First-principles data

r2SCAN meta-GGA run on Y8PSe4S3 (#166), neutral Se self-interstitial, relative to the pure elements, supercell of 32 atoms finished: ΔEf = 2.59 eV
DFT (PBEsol) run on La2Ni3IrSn4 (#115), neutral Sn vacancy (site 1 of 3), relative to the pure elements, supercell of 30 atoms finished: ΔEf = 2.64 eV
HSE06 hybrid DFT run on ordered Ba0.25Ca0.75Se (#123), neutral Ba vacancy, relative to the pure elements, supercell of 32 atoms finished: ΔEf = 7.54 eV
HSE06 hybrid DFT run on Cu6TaVTe8 (P-4m2), neutral Cu vacancy (site 1 of 3), 32-atom cell, from the pure elements (remark: doubtful: it includes the strain energy of another functional's geometry) finished: ΔEf = 1.42 eV
DFT-LDA run on johachidolite (CaAlB3O7), neutral O vacancy (site 2 of 3), relative to the pure elements, supercell of 48 atoms (remark: doubtful: it includes the strain energy of another functional's geometry) finished: ΔEf = 7.06 eV
DFT (PBEsol) run on Nb2WMo (P4/mmm), neutral Mo-on-Nb antisite, 32-atom cell, from the pure elements finished: ΔEf = 0.02 eV
r2SCAN+D3(BJ) run on InGa7Te3Se5 (#156), neutral Te vacancy (site 3 of 3), relative to the pure elements, supercell of 48 atoms finished: ΔEf = 0.68 eV
WC run on GeSi5 (P-6m2), neutral O interstitial, 48-atom cell, Si-rich (remark: doubtful: it includes the strain energy of another functional's geometry) finished: ΔEf = -2.61 eV
mBEEF run on B33 HfPt (Cmcm), neutral Pt vacancy, 24-atom cell, Hf-rich (remark: doubtful: it includes the strain energy of another functional's geometry) finished: ΔEf = 1.36 eV
PET-OMat-S (machine-learned potential) run on LuAl3C3 (#194), neutral Lu vacancy, relative to the pure elements, supercell of 56 atoms finished: ΔEf = 5.87 eV
DFT (PBEsol) run on HfSiC2 (#156), neutral C vacancy (site 3 of 8), relative to the pure elements, supercell of 48 atoms finished: ΔEf = 2.86 eV
DFT (PBEsol) run on Cs2NaVO4 (P21/m), neutral Cu interstitial, 32-atom cell, from the pure elements finished: ΔEf = 3.30 eV
DFT-LDA run on HgZnSeTe (#156), neutral Hg-on-Zn antisite (next to 4 Te), relative to the pure elements, supercell of 32 atoms finished: ΔEf = 0.67 eV
r2SCAN meta-GGA run on CoNiCuAl2 (#156), neutral Co self-interstitial, relative to the pure elements, supercell of 30 atoms finished: ΔEf = -1.19 eV
PET-MAD-S 1.6 (machine-learned potential) run on CaTi2Ir2 (#139), neutral Ir self-interstitial, relative to the pure elements, supercell of 25 atoms finished: ΔEf = 0.74 eV
HSE06 hybrid DFT run on Ti2Nb3CN4 (#187), neutral C self-interstitial, relative to the pure elements, supercell of 40 atoms (remark: doubtful: it includes the strain energy of another functional's geometry) finished: ΔEf = -0.73 eV
SevenNet-l3i5 (machine-learned potential) run on Mg2Y3CrS8 (#166), neutral H at an interstitial site, relative to the pure elements, supercell of 28 atoms finished: ΔEf = 0.55 eV
DFT (PBEsol) run on MnCoAl12 (#38), neutral Al vacancy (next to 10 Al and 1 Mn), relative to the pure elements, supercell of 42 atoms finished: ΔEf = 0.48 eV
r2SCAN meta-GGA run on Pd3AuTe8 (#12), neutral Te vacancy (site 3 of 3), relative to the pure elements, supercell of 36 atoms finished: ΔEf = 1.04 eV
DFT (PBEsol) run on Ga6P4AsSb (#156), neutral P vacancy (site 1 of 4), relative to the pure elements, supercell of 36 atoms finished: ΔEf = 2.89 eV
DFT-LDA run on AgGa7 (#225), neutral Ga self-interstitial, Ag-rich limit, 32-atom supercell (remark: doubtful: it includes the strain energy of another functional's geometry) finished: ΔEf = 0.28 eV
r2SCAN meta-GGA run on RbLiPdF6 (#149), neutral H at an interstitial site, relative to the pure elements, supercell of 27 atoms finished: ΔEf = -0.58 eV
SevenNet-l3i5 (machine-learned potential) run on Sc2PbZrO6 (#31), neutral Zr vacancy, relative to the pure elements, supercell of 40 atoms finished: ΔEf = 9.97 eV
TPSS run on ZrMoCN (P3), neutral Mo-on-Zr antisite (3-fold site), 36-atom cell, from the pure elements (remark: doubtful: it includes the strain energy of another functional's geometry) finished: ΔEf = 1.04 eV
DFT (PBEsol) run on Pd5SnSe (P4/mmm), neutral Se-on-Pd antisite (12-fold site), 28-atom cell, from the pure elements finished: ΔEf = 1.32 eV
vdW-DF2 run on In6GaAlN8 (#6), neutral N vacancy (site 8 of 8), relative to the pure elements, supercell of 32 atoms (remark: doubtful: it includes the strain energy of another functional's geometry) finished: ΔEf = 0.89 eV
r2SCAN+SOC run on ordered Sn0.0625Ge0.5625Si0.375 (#160), neutral Ge vacancy (site 2 of 9), relative to the pure elements, supercell of 48 atoms (remark: doubtful: it includes the strain energy of another functional's geometry) finished: ΔEf = 3.07 eV
r2SCAN+rVV10 run on ordered ReSe0.5Te1.5 (#2), neutral Se vacancy, relative to the pure elements, supercell of 36 atoms finished: ΔEf = 3.73 eV
DFT (PBEsol) run on In2Al2AsSb3 (#1), neutral Sb-on-As antisite, relative to the pure elements, supercell of 32 atoms finished: ΔEf = 0.26 eV
r2SCAN+rVV10 run on Pb6SnSe4Te3 (#8), neutral Se-on-Pb antisite (site 4 of 6), relative to the pure elements, supercell of 42 atoms (remark: doubtful: it includes the strain energy of another functional's geometry) finished: ΔEf = 2.47 eV
r2SCAN+rVV10 run on MnFeNi2 (#123), neutral Mn-on-Fe antisite, relative to the pure elements, supercell of 32 atoms finished: ΔEf = -0.69 eV
MACE-MPA-0 (machine-learned potential) run on AgNi5Te8 (#119), neutral Ni vacancy (6-fold site), relative to the pure elements, supercell of 28 atoms finished: ΔEf = 1.32 eV